Calculated properties

Formula, Symmetry, Case, Functional, Static frequency of the lowest optical mode at Γ at 300 K by SCPH in a learned potential [cm⁻¹]
CaIn5O8, "F-43m, no. 216", temperature: 300, "PET-OMAD, anharmonic (SCPH), static frequency at 300 K, on a structure that the potential relaxed and DFT didn't", 81
Zr3Ag4Zn2, "Cccm, no. 66", temperature: 300, "PET-OMAD, anharmonic (SCPH), static frequency at 300 K, on a structure that the potential relaxed and DFT didn't", 63
Ag3PSe4, "Pmn21, no. 31", temperature: 300, "PET-OMAD, anharmonic (SCPH), static frequency at 300 K, on a structure that the potential relaxed and DFT didn't", 19
Au2S3 (gold(III) sulfide), "Fdd2, no. 43", temperature: 300, "PET-MAD, anharmonic (SCPH), static frequency at 300 K, on a structure that the potential relaxed and DFT didn't", 10